DFT results

| Formula | Symmetry | Functional | Remark | Result | measured |
|---|---|---|---|---|---|
| hexagonal Cl3 Cs1 Mg1 | P63/mmc | HSE06 | - | electronic dielectric constant 2.67; refractive index n 1.63; n_max − n_min 0.009; R (below Eg) 0.058; electronic polarizability 11.7 Å³ per formula unit | - |
| monoclinic Cr1 La1 O6 Sb1 | Cc | r2SCAN+U and HSE06 | - | longitudinal piezoelectric e constant maximised over direction 0.72 C/m2; maximum d33 over all directions 5.9 pC/N; max. piezo charge constant d (shear mode) 8.0 pC/N; absolute value of the hydrostatic piezoelectric modulus dh 3.3 pC/N; longitudinal g_max 36.0 mV m/N; max. thickness-mode k² 1.5 % | - |
| trigonal Ba5 Nb4 O15 | P-3m1 | r2SCAN | - | static dielectric constant ε0 73.3 | static permittivity = 39 (ceramic, at 4.7 GHz) |
| Cs6CaS4 | P63mc | r2SCAN+rVV10 | without LO-TO splitting | highest-frequency Γ mode without LO–TO splitting 264 cm^-1 | - |